Simulation summary

PdPt3 (112) in I4/mmm, #139; r²SCAN; surface energy σ: 1.7 J/m2
RbNb4O6 in P4/mmm, #123; r²SCAN; calculated Eg: 0.0 eV